Calculated properties

RbLi2InBr5Cl (space group P1) / DD-r2SCANH / calculated energy band gap 5.98 eV
VAu₃ (space group P4/nmm) / HISS / calculated energy band gap 0.00 eV